AlInO6W (P312, #149), +2% biaxial strain in the (10-10) plane by r2SCAN -> ΔE vs. the undeformed cell 10.88 meV/atom, avg. in-plane stress (+ = tension) 8.116 GPa
Ni2AlGe (P4/mmm) by HSE06 -> density of electronic states g(E) within roughly 0.4 eV on either side of the Fermi level 0.215 states/eV per atom, highest Γ-point phonon frequency of the simulation cell 319.2 cm^-1